First-principles data

gas-phase dissociative electron attachment e⁻ + Sn(hmds) → Sn + hmds⁻, hmds: bis(trimethylsilyl)amido | B2GP-PLYP-D3(BJ)//ωB97X-D3(BJ) (remark: not checked against measurements; an atom's spin-orbit lowering may be too small) | thermochemical threshold energy at 0 K 0.81 eV
Ir(CH2CCH2)(CO)3* → Ir(CO)3* + CH2CCH2* on Si-terminated IrSi(011) (b < a < c) | r2SCAN+rVV10//rev-vdW-DF2 (remark: this method puts whole depositions too far uphill) | reaction energy (each species adsorbed separately) -0.33 eV
tetragonal zirconium oxide, interstitial Co | HSE (remark: a lower state may be missing; less sure for a partly filled d or f shell; the host's gap may be too narrow; this method missed its lab check) | transition level above valence band (+2/+1) 3.35 eV | transition level below conduction band (+2/+1) 2.39 eV
α-cristobalite SiO2(101) with 4.9 Q³ silanols/nm², C atom (in C10H24MoN3; bonded to 3 H and N; one of 2 alike) of the adsorbed product of the step O-H* + Mo(NtBu)2(NMe2)2 → O-Mo(NtBu)2(NMe2)* + HNMe2, surface coverage 0.61 nm⁻² | PBEsol ΔSCF on r2SCAN+rVV10 geometries (remark: not checked against measurements; the product may have lower forms) | core-level C 1s binding-energy shift (relative to C bonded to 3 H and N in gaseous Mo(NtBu)2(NMe2)2) 0.44 eV
amorphous Ga-Zn oxide (Ga:Zn = 1:2), O atom (neighbours Ga at 1.80 Å (which has 3 O), Zn at 1.87 Å (4 O), Zn at 1.91 Å (4 O); 2.91 Å from the defect) at an O vacancy (charge +1; the missing O was bonded to 2 Ga and 1 Zn; nearest metals Ga at 1.7 Å, Zn at 1.9 Å, Zn at 2.5 Å, Ga at 3.2 Å and Zn at 3.6 Å) | LAK on r2SCAN geometries (remark: not checked against measurements; a learned potential made the glass; this form is never the stable one in HSE06) | isotropic ¹⁷O hyperfine coupling -39.9 MHz | principal ¹⁷O hyperfine value (smallest in size) -28.9 MHz | principal ¹⁷O hyperfine value (middle in size) -29.3 MHz | principal ¹⁷O hyperfine value (largest in size) -61.4 MHz
uncovered (111) face of CoSi2 with a terminal silicon–cobalt–silicon trilayer, C atom (bonded to 3 H and N; one of 4 alike) of intact adsorbed Hf(NEtMe)4, surface coverage 0.91 nm⁻² | r2SCAN ΔSCF on r2SCAN+rVV10 geometries (remark: its lab check passed, but had no case like this) | core-level C 1s binding energy (from the Fermi level, calibrated to one measured line) 285.39 eV
gas-phase dissociative ionization e⁻ + tBuCHO → (CH3)3CCO + H⁺ + 2 e⁻, parent molecule: 2,2-dimethylpropanal | ωB97M-V//ωB97X-D3(BJ) | thermochemical threshold energy at 0 K 17.21 eV
a-InGaZnO4 at a low density of 5.53 g/cm³, Ga atom (bonded to 4 O at 1.81 to 1.86 Å) (the 3rd highest in coupling of 3 such), defect-free quenched configuration #1 | HSE06 on r2SCAN geometries (remark: such values missed their lab check; a learned potential made the glass) | quadrupole coupling C_Q of ⁷¹Ga 10.6 MHz
clean (111) surface of iridium, N atom (in N2; bonded to N, and to Ir of the surface) of reacted N2O (split into N2 (on Ir) and O (on Ir)), surface coverage 0.98 nm⁻² | r2SCAN+rVV10 (remark: other products may be lower) | bond length N-N 1.11 Å | bond length N-Ir (to the surface) 1.93 Å | height above the adsorbate-free surface's top heavy atom 2.1 Å
the reaction CH2CCCHCHC* → CHCCCHCHC* + H* on Rh(211) | optB88-vdW//rev-vdW-DF2 (remark: not checked against measurements) | reaction energy (each species adsorbed separately) -0.05 eV
beta-silicon nitride, S substitutional on N, N site with 3 Si ligands, mean bond length 1.73 Å, net spin moment 0 μB when the charge is +1 and 1 μB when it is 0 | r2SCAN + one-dimensional multiphonon theory with HSE06 coupling (remark: one charge is never the lowest (negative U); one vibration describes it poorly; such values missed their lab check badly, and real capture can be far faster) | direct multiphonon capture cross-section at 300 K (hole capture at charge 0) 1.2e-18 cm²
bare ruthenium(0001), reaction Ru(C6H6)(chd) → C12H13Ru* + H* (by C-H scission; Ru(C6H6)(chd) = (benzene)(1,3-cyclohexadiene)ruthenium) at a full inhibitor layer of butanethiol (bound by BuSH → C4H9S* + ½ H2; 5.7 per nm²), less one molecule per cell,, A = 1.57 nm² per cell | r2SCAN+rVV10 (remark: an unconfirmed saddle) | Bader charge of the reacting Ru atom at the transition state 0.19 e | Bader charge of the reacting C atom at the transition state -0.28 e | Bader charge of the reacting H atom at the transition state 0.04 e
gas-phase ion-pair formation e⁻ + AlF3(PMe3) → AlF3⁻ + PMe3⁺ + e⁻ | ωB97M-V//ωB97X-D3(BJ) (remark: not checked against measurements) | thermochemical threshold energy at 0 K 8.44 eV
reaction H2O* + I* → HI* + OH* on the Ni(111) surface | rev-vdW-DF2 (remark: not checked against measurements) | reaction energy (each species adsorbed separately) 1.53 eV
zinc-blende SiGe [F-43m], W on Si's site, an ordered alloy, net spin 2 μB at charge 0 and 1 μB at charge -1 | HISS (remark: the same atoms are lower as another defect; the spin is unsure; this method missed its lab check) | transition level above valence band (0/-1) 1.34 eV | transition level below conduction band (0/-1) 0.01 eV
the gas-phase reaction In(OMe)3 + H2O → In(OH)(OMe)2 + MeOH | ωB97M(2)//PBE0-D3(BJ) (remark: not checked against measurements; the saddle lies below the separated products; the reactants first form a complex; the barrier from the reactants' complex may be much higher) | activation enthalpy at 298 K (one step, from separated reactants) -53.5 kJ/mol